Simulation summary

formula; space group; case; observed; functional; remark; result
TaHg3; Pm-3m; Pb substituting for Hg, 4.17% Pb; -; r²SCAN; -; D(E) averaged from about 0.4 eV below to about 0.4 eV above EF 0.324 states/eV per atom
LaZnSi; P63/mmc, No. 194; -; -; HSE; -; theoretical bandgap 0.00 eV
YWN3; Ama2, No. 40; (100) surface plane, 7.5 Å thin film; -; GGA-PBEsol; -; electron affinity χ 2.54 eV
Mg2Hg4Se3Te3; P1, No. 1; neutral Mg monovacancy (next to 3 Se and 1 Te), calculated in a cell of 36 atoms; -; r²SCAN; -; "average outward displacement of the defect's nearest neighbors -0.144 Å; maximum atomic displacement in the host lattice 0.321 Å"
FeCo3Ga2; P4/mmm, No. 123; (110) surface plane, 4.0 Å thin film; -; PBEsol+SOC; -; workfunction 4.78 eV
HfPtSi; P21/m, No. 11; (010) surface plane, 5.8 Å thin film; -; GGA-PBEsol; -; surface energy γ 2.48 J/m2
Mg3PtPd2; P4/mmm, No. 123; (110) surface plane, 12.7 Å thin film; -; GGA-PBEsol; -; D(E) averaged from about 0.2 eV below to about 0.2 eV above EF 0.399 states/eV per atom
LaYCo2; Amm2, No. 38; (010) surface plane, 8.0 Å thin film; -; HSE; -; theoretical bandgap 0.00 eV
CaSb7Te6; R3m, No. 160; dopants on mutually distant sites; -; HSE; -; theoretical electronic gap between occupied and empty levels 0.025 eV
InAl5Te3Se3; Cm, No. 8; -; -; MS1; doubtful: it includes the strain energy of another functional's geometry; ΔEf -0.58 eV per atom
CdBiS2Cl; C2/m; (010) surface, 7.9 Å film; -; r2SCAN+D3(BJ); -; valence band maximum below the vacuum level 6.40 eV
MgTi4N5; Immm, No. 71; -; -; r2SCAN+rVV10; -; volume per atom 9.5 Å^3/atom
BaSrAl4O8; P1, No. 1; -; -; GGA-PBEsol; -; electron effective mass 0.42 mₑ
TiSn4S5Se5; -; neutral Se vacancy (site 4 of 5) in a sheet, 30-atom cell; -; HSE; -; electron affinity χ 5.30 eV
BaCu2S2; Pnma, No. 62; (001) surface plane, 5.1 Å thin film; bulk BaCu2S2 (α, Pnma): band gap 2.3 eV; GGA-PBEsol; -; theoretical smallest valence-to-conduction band gap at the same k-point 0.574 eV
NaN3 (sodium azide); R-3m, No. 166; (10-10) surface plane, 5.3 Å thin film; -; rMS-RPBEl; doubtful: it includes the strain energy of another functional's geometry; surface energy γ 0.37 J/m2